According to r²SCAN+U, V4Mn2O13 (P-1) has a mean atomic volume of 18.7 A^3/atom.

According to DFT (r2SCAN), Mg4BeH28B6 (P-4) has a mean atomic volume of 13.8 A^3/atom.

According to PBE+U, Fe2Mo3O12 (Pm) has a mean atomic volume of 21.4 A^3/atom.

According to DFT (r2SCAN), Cs2AgHgF6 (P42/mnm) has a mean atomic volume of 18.9 A^3/atom.

According to r²SCAN+rVV10, LiTl2VO4 (Cmc21) has a mean atomic volume of 16.0 A^3/atom.

According to r²SCAN+U, NaTl3VCl6 (R-3m) has a mean atomic volume of 30.2 A^3/atom.

At the r²SCAN+rVV10 level, CdTl3F5 (C2/m) shows a mean atomic volume of 19.2 A^3/atom.

At the hybrid DFT (HSE06) level, BaRb2As2 (P6_3/mmc) shows a mean atomic volume of 39.3 A^3/atom.

At the DFT (r2SCAN) level, NaAgC2 (P4/mmm) shows a mean atomic volume of 18.4 A^3/atom.

At the DFT (r2SCAN) level, Cd2NiBa6 (I4/m) shows a mean atomic volume of 44.8 A^3/atom.

At the DFT (r2SCAN) level, K2Se2S (Cmc21) shows a mean atomic volume of 30.3 A^3/atom.

According to DFT (r2SCAN), SnMgSm (I4/mmm) has a mean atomic volume of 26.6 A^3/atom.

According to r²SCAN+rVV10, Au2CuCs3Sb2 (C2/m) has a mean atomic volume of 35.0 A^3/atom.

According to r²SCAN+rVV10, BeCN2 (P63mc) has a mean atomic volume of 8.9 A^3/atom.

According to r²SCAN+rVV10, CsAgCdSe2 (Cmme) has a mean atomic volume of 30.2 A^3/atom.

At the r²SCAN+rVV10 level, SnAsPS (Pmn2_1) shows a mean atomic volume of 23.0 A^3/atom.